Calculated properties

bcc Mo(110) / Si-terminated fluorite CoSi2(111) junction, listed bottom to top, common cell with 15:8 surface unit cells, peak strain 2.4%, successive crystals' close-packed directions rotated 5° | DFT-PBEsol (remark: the same calculation in r2SCAN missed its lab check; an idealized interface; a layer is distorted or partly rebuilt) | W$_{ad}$ of the Mo/CoSi$_2$ interface with Mo below: 3.83 J m⁻²